First-principles data

| compound | space group | case | theory | remark | result | measured |
|---|---|---|---|---|---|---|
| clean Cu(100) | - | ordered monolayer of the phosphonic acid C18H39O3P (R-PO(OH)2 → RPO3* + H2, R = octadecyl), 3.94 molecules/nm², 1 per cell | rev-vdW-DF2 | not checked against measurements | ΔE_rxn per molecule (vs uncoated surface + gas, negative if favourable) -2.69 eV; monolayer formation energy per unit area from the uncoated surface and the gas (negative if favourable) -10.6 eV/nm²; Φ_bare 4.82 eV | - |
| amorphous In-Ga-Zn oxide (In:Ga:Zn = 10:1:1) | - | 12 O atoms (those within 4 Å of the defect) at an O vacancy (charge +2; the missing O was bonded to 3 In and 1 Zn; nearest metals Zn at 2.1 Å, In at 2.2 Å, In at 2.3 Å, In at 2.3 Å and Ga at 3.4 Å) | r²SCAN | not checked against measurements; a learned potential made the glass; without the cell's charged background, about 0.2 eV higher per unit of positive charge | initial-state ⟨EB(defect) − EB(no defect)⟩ for the O 1s level of the same atoms 0.20 eV | - |
| a-SiO2 (4.1 OH/nm²) | - | reaction Ru(tmm)(CO)3 → Ru(tmm)(CO)2* + CO (Ru(tmm)(CO)3 = tricarbonyl(trimethylenemethane)ruthenium) at a full inhibitor layer of methanesulfonic acid (bound by MeSO3H + OH* → CH3SO3* + H2O; 3.4 per nm²), less one molecule per cell,, lateral cell area 1.45 nm², under 10 Pa of gas | transition-state theory on optB88-vdW//r²SCAN+rVV10 | not checked against measurements; a product has no bond to the surface, and might desorb; one patch of a glass that a learned potential made; the slab has a lower form; with estimated vibrations | log10 of the backward rate constant (s⁻¹) at 250 °C 11.5; Ea for desorption of the gaseous product (Arrhenius, 250 °C) 0.36 eV; 250 °C desorption rate constant of the gaseous product, as log10(k/s⁻¹) 11.6 | - |
| bare W(110) | - | Cl atom (bonded to 3 W of the surface) of reacted HCl (split into Cl (on W) and H (on W)), coverage 0.88 per nm² | r²SCAN ΔSCF on r²SCAN+rVV10 geometries | not checked against measurements; other products may be lower | BE(Cl 2p3/2) + Φ(adsorbate-free surface) − BE(Cl 2p3/2, Cl bonded to H in HCl gas) -2.89 eV; Cl 2p3/2 initial-state shift vs. H-bound Cl in HCl(g), adsorbate-free surface work function added 1.49 eV; final-state contribution to the Cl 2p3/2 core-level shift relative to Cl bonded to H in gas-phase HCl, with the work function of the adsorbate-free surface added -4.38 eV | - |
| reaction Cu(dmap)2* → Cu(CH3N(CH3)CH2C(CH3)O)(dmap)* + H* on Al-terminated θ-CuAl2(001) precovered with 3.8 CH3 per nm² | - | 1.83 nm² cell, dmap: 1-dimethylamino-2-propoxide | harmonic transition-state theory on optB88-vdW//rev-vdW-DF2 | the same calculation in rev-vdW-DF2 missed its lab check on clean surfaces' barriers; the surface itself rearranges; the layer rearranges into a higher form than its reference, and a lower one may exist; the barrier may be too high, as the path starts above the reactants' lowest state; the search may have missed a lower arrangement of the layer; may be too fast, as any rise to the separated fragments isn't counted | log10(kf/s⁻¹) at 200 °C -1.8; log10(kf/s⁻¹) at 300 °C 1.0; log10(kf/s⁻¹) at 400 °C 2.9 | - |
| TiN | Fm-3m | Cl trapped at a vacancy of N, Cl next to 6 Ti and 12 N, including the vacancy's formation, Cl taken from Cl2 gas, removed N referred to the pure element | RPBE on rescaled r²SCAN geometries | not checked against measurements | solution energy without ZPE correction 4.06 eV; solution energy including r2SCAN zero-point energy 4.11 eV | - |
| 4H-SiC | - | P_Si-Vac_C, 4H polytype, charge +2, spin 1/2, on the quasi-cubic site of C and the quasi-cubic site of Si, about C3v symmetry, nucleus: P with 3 C at 1.81 Å, part of the defect and with the most spin | PBEsol on HSE06 geometries | - | N↑ − N↓ in the atom's Voronoi cell 0.309 electrons | - |
| Sc in place of Hf at the 180° domain wall on (100) in polar orthorhombic (Pca21) HfO2 | - | with the tetragonal pattern reversed and the polar layers in register, charge -1, defect at (0, 0, 0) of the non-polar parent's cell, one defect per 51 Å² of wall, wall moving with oxygen crossing the cation plane | r²SCAN+rVV10 | not checked against measurements; uncorrected for its images' field, which can attract the wall | easier-direction activation barrier for a domain-wall step across the defect 0.052 eV; harder-direction activation barrier for a domain-wall step across the defect 0.199 eV; ΔE_barrier for the DW to pass the defect, overall, easier direction 0.203 eV; overall energy barrier for the domain wall to pass the defect, harder direction 0.206 eV | - |
| Zn/Hf co-substituted wurtzite GaN with cation-site fractions of 16.7% Zn and 16.7% Hf | - | film orientation (0001), +2% biaxial strain, Ga32Zn8Hf8N48 simulation cell, one quasi-random structure | PBEsol | the same calculation in HSE06 missed its lab check | computed electronic band gap (counting any defect levels) 1.2 eV | - |
| O + SiHCl3 → OH + SiCl3 (abstraction, gas phase) | - | - | CCSD(T)//ωB97X-D3(BJ) | the same calculation in ωB97M-V missed its lab check on activation energies | ΔH‡(298 K) relative to separated reactants on the triplet surface 20.6 kJ mol⁻¹ | - |
| reactant complex of the gas-phase oxidative addition Rh(EtCp) + NH3 → RhH(EtCp)(NH2) | - | 2S+1 = 3 | ωB97X-D3(BJ) | - | S_rel (298 K, 1 bar, separated reactants as zero) -134.1 J/(mol K); Hirshfeld partial charge summed over the first reactant's atoms -0.20 e; net spin population on the first reactant fragment 1.95 | - |
| vertical stack of 4 MoS2 monolayers in the order AbA/CaC/AcA/CbC | - | registry given bottom first, anions in caps | optB86b-vdW | not checked against measurements | fixed lattice constant (a = a_monolayer) 3.161 angstrom; areal binding energy per interlayer interface 25.25 meV/Å²; out-of-plane potential difference (top minus bottom, in vacuum) 0.0 mV; P_2D (out of plane, positive upward) 0.000 pC/m | - |
| unsupported (110) nanosheet comprising 6 cationic layers of t-HfO2 (P42/nmc) | - | indexed in a 3.6 × 3.6 × 5.2 Å basis, double-sided NH3 adsorption, 2 per side per 26 Å² cell | HSE06 on r²SCAN+rVV10 geometries | not checked against measurements; the lowest empty level may be a vacuum state; the film left that phase as it relaxed, and what it became depends on the search; the phase may yet survive in DFT; sensitive to the arrangement of H; the k-mesh can miss a band edge | EA (average of both surfaces) 0.63 eV; computed electronic band gap (counting any surface states) 3.8 eV | - |
| an isolated pair of neutral As and Mo atoms | - | lowest electronic state found, relative to the separate atoms | scalar-relativistic r²SCAN | not checked against measurements | interaction potential at an internuclear distance of 1.3 Å 43.60 eV; interaction potential at an internuclear distance of 1.4 Å 27.36 eV; interaction potential at an internuclear distance of 1.5 Å 16.28 eV; interaction potential at an internuclear distance of 1.6 Å 8.981 eV; interaction potential at an internuclear distance of 1.8 Å 1.171 eV; interaction potential at an internuclear distance of 2 Å -1.779 eV | - |
| an isolated pair of neutral N and Sc atoms | - | lowest electronic state found, relative to the separate atoms | scalar-relativistic PBE0 | not checked against measurements | interaction potential at an internuclear distance of 0.1 Å 10772.9 eV; interaction potential at an internuclear distance of 0.125 Å 7558.7 eV; interaction potential at an internuclear distance of 0.15 Å 5568.6 eV; interaction potential at an internuclear distance of 0.2 Å 3273.3 eV; interaction potential at an internuclear distance of 0.25 Å 2051.6 eV; interaction potential at an internuclear distance of 0.3 Å 1356.3 eV | - |
| InGaZnO4 | P2/m, monoclinic | Si_Ga-Vac_In, cation-ordered cell, minimum-energy defect configuration for every charge state | HSE06 | not checked against measurements | relaxation volume for q = -1, EF at the VBM -1.7 Å^3; Ω_rel for q = -1 with EF at the conduction-band minimum -5.4 Å^3 | - |
| bixbyite In2O3 | - | Cu_In, In position of site symmetry S6, defect charge +2, defect density 1E20/cm³, electron-phonon scattering not included | PBEsol (partly with r²SCAN force constants) + T-matrix and Boltzmann transport | the same calculation in r2SCAN missed its lab check on dopants that give free carriers; the defect's scattering is probably a little low; sensitive to a small gap between the defect's levels | lattice thermal conductivity κL at 300 K including only the force-constant perturbation of the defect 11.7 W/mK | - |
| Si3N4 (amorphous, surface NH2: 4.3 nm⁻², surface NH: 4.3 nm⁻²) | - | etch step (*N)SiF3 + HCl(g) → *NH + SiClF3(g) (HCl breaking the last Si-N back bond; once the site has reacted with 2 HF), at the Si atom initially coordinated to three F at 1.58, 1.58 and 1.58 Å and one N at 1.67 Å, breaking the 1.67 Å bond, 1.16 nm² supercell | r²SCAN+rVV10 | not checked against measurements; one patch of a glass that a learned potential made; one site of one small amorphous model; the surface is metastable, as it has a lower form | binding energy of the reactant to the surface (negative if bound) -0.30 eV | - |
| hcp Ru | P63/mmc | - | PBEsol | not checked against measurements | electron-phonon coupling strength λ 0.439; λtr (∥ a) 0.464; λtr along the c axis 0.439; logarithmic average phonon frequency ω_log 24.3 meV | electron–phonon coupling constant 0.38 (by McMillan's formula, from Tc and Debye temperature, mu* = 0.13) |
| beryllium–mercury neutral-atom pair in isolation | - | lowest-lying state found, classical elastic scattering, repulsive part of the interaction, vs. relative kinetic energy | scalar-relativistic CCSD(T) | not checked against measurements | σMT(E = 100 eV) 2.65 Å²; σMT(E = 300 eV) 1.48 Å²; σMT(E = 1000 eV) 0.673 Å²; σMT(E = 3000 eV) 0.295 Å² | - |
| Ir | Fm-3m | free-standing 1.09 nm thick (110) film, 8 atomic layers, with 9.5 O atoms/nm² adsorbed in an ordered layer on the top face | r²SCAN | - | relaxed interlayer spacing d_1,2 (layers numbered from the top) 1.356 angstrom; relaxed interlayer spacing d_2,3 (layers numbered from the top) 1.315 angstrom; relaxed interlayer spacing d_3,4 (layers numbered from the top) 1.427 angstrom | - |
| yttrium–technetium neutral-atom pair in isolation | - | lowest potential curve found, separated-atom asymptote set to zero | scalar-relativistic LDA | not checked against measurements | interaction potential at an internuclear distance of 1.3 Å 36.52 eV; interaction potential at an internuclear distance of 1.4 Å 19.48 eV; interaction potential at an internuclear distance of 1.5 Å 8.898 eV; interaction potential at an internuclear distance of 1.6 Å 2.512 eV; interaction potential at an internuclear distance of 1.8 Å -3.005 eV; interaction potential at an internuclear distance of 2 Å -4.602 eV | - |
| •Ge≡Ge3 defect near the Al2O3/Ge(001) interface | - | 0.7 Å into the Ge from interface 1, the upper (001) face of Ge against Al2O3, total charge +1, reaction: among the atoms of Ge-H + H in a bond of the channel, a step that breaks Ge-Ge, Ge-H, Ge-O and Ge-H and forms Ge-Ge, Ge-O and O-H | HISS | one path at one site in one model; a more direct path may be much lower; an end point may not be fully relaxed; the start is hardly a minimum; more than one step, with one saddle converged; not checked against measurements | forward barrier height 0.08 eV | - |
| amorphous Ga2O3 | - | O atom (neighbours Ga at 1.87 Å (which has 5 O), Ga at 1.96 Å (5 O), Ga at 1.97 Å (5 O)), quenched sample no. 2, free of defects, convolved with a 1 eV broadening function, energies calibrated on the observed peak of ZnO | r²SCAN with a full core hole | such values missed their lab check; a learned potential made the glass | O K-edge XANES onset energy at σ = 0.25 Mb 532.48 eV; absorption-weighted mean photon energy ⟨E⟩ at the O K edge from 528 to 548 eV 538.98 eV; location of the 1st of 4 maxima in the O K-edge absorption cross-section 534.0 eV; O K-edge photoabsorption peak location (no. 2 of 4) 538.1 eV; energy of the 3rd of 4 peaks in the O K-edge XAS spectrum 540.4 eV; energy of the 4th of 4 peaks in the oxygen K-edge X-ray absorption spectrum 545.5 eV | - |